First-principles data

VO2(M1) in P21/c | r2SCAN+U | calculated band gap after filling with lithium 0.46 eV
trigonal Fe₄As₂O₉ in P321, element: Li | r2SCAN+U | calculated band gap after filling with lithium 0.93 eV
K2V(PO4)2 in P-3, element: Li | r2SCAN+U | calculated band gap after filling with lithium 1.70 eV
monoclinic TiV₂WO₁₀ in P2₁, element: Li | r2SCAN+U | calculated band gap after filling with lithium 0.57 eV